Computed values

| crystal | space group | case | functional | remark | result |
|---|---|---|---|---|---|
| SiO<sub>2</sub>/Si<sub>0.5</sub>Ge<sub>0.5</sub>(001) strained to Si | - | Si dangling bond (backed by two Si and one Ge, a centre of the Pb family) near the interface, 0.9 Å into the Si0.5Ge0.5 from interface 1, total charge 0, reaction: Si• + HCl → Si-Cl + H | r2SCAN + transition-state theory with a kT/h prefactor | one path at one site in one model; a route with other bond changes is lower; the released atom ends up bonded, not free; the products have a lower arrangement; not checked against measurements | log10 k_−1 (k_−1 in s⁻¹, reverse step, ZPE-corrected) at 125 °C 2.1; log10 k_−1 (k_−1 in s⁻¹, reverse step, ZPE-corrected) at 400 °C 6.8 |
| second transition state in the aqueous cleavage of the Hf-O bond of Hf(OH)3-OY(OH)2(H2O) (a cluster model of doped or mixed HfO2) by H2O2 (keeping its O-O bond) | - | 3 further explicit waters, etchant at 1 mol/L, a path on which the metal first binds the new group; at this point: 2 H transfers | B3LYP-D4/C-PCM | - | Hf–O distance to the leaving group 2.148 angstrom; magnitude of the imaginary frequency ν‡ 972 cm⁻¹ |
| Mo | Im-3m | S on Mo's site, 108-site supercell | r2SCAN meta-GGA | - | QTAIM atomic charge q(S) -1.04 e; shortest sulfur-molybdenum distance 2.60 angstrom; displacement of S from the ideal lattice site 0.20 angstrom; coordination number of S 8; defect relaxation volume -2.4 Å³; minimum elastic dipole eigenvalue P<sub>min</sub> -4.3 eV |
| amorphous InGaO_x (In/Ga = 1/2) | - | O atom (bonded to 2 In and 1 Ga at 1.84 to 2.18 Å), sample 5, generated by quenching, no defect introduced | LAK on r2SCAN geometries | such values missed their lab check; a learned potential made the glass | ¹⁷O quadrupole coupling constant (C_Q) 5.68 MHz |
| step RhH(CO)<sub>4</sub>* + O* → RhH(CO)<sub>3</sub>* + CO<sub>2</sub>* on Rh(111) with a preadsorbed O coverage of 10.2 nm⁻² | - | 1.57 nm² surface supercell | harmonic transition-state theory on rev-vdW-DF2 | this method missed its lab check on clean surfaces' barriers; it may split as it lands; the barrier may be too high, as the path starts above the reactants' lowest state; may be too fast, as any rise to the separated fragments isn't counted | log10(k<sub>f</sub>/s⁻¹) at 200 °C, per site at unit coverages -4.4; log10(k<sub>f</sub>/s⁻¹) at 300 °C, per site at unit coverages -1.4; log10(k<sub>f</sub>/s⁻¹) at 400 °C, per site at unit coverages 0.8 |
| gaseous Rh(CH3CH2O)F5 | - | - | ωB97M-V//ωB97X-D3(BJ) | spin-contaminated; a ground state's spin is unsure; a species has a lower, rearranged form | energy of the quartet relative to the doublet 0.7 kJ/mol |
| HCO adsorbed on Ru(0001) precovered with 5.9 CH3 per nm² | - | 1.02 nm² cell | r2SCAN+rVV10//rev-vdW-DF2 | the same calculation in rev-vdW-DF2 missed its lab check on clean surfaces; an adsorbed state may be short-lived | formation energy relative to CH<sub>4</sub>(g), H<sub>2</sub>O(g) and H<sub>2</sub>(g) 1.39 eV; E<sub>ads</sub> − E<sub>ads</sub>(clean surface), positive if weaker 0.16 eV |
| reaction Cu(hfac)2(g) + 21/8 O2(g) → Cu(s) + 5/2 CF4(g) + 7/4 CO2(g) + 23/4 CO(g) + 2 HF(g) | - | hfac: hexafluoroacetylacetonate | ωB97M-V with measured sublimation enthalpies | this method missed its lab check | ΔH(298 K) of reaction -10.43 eV |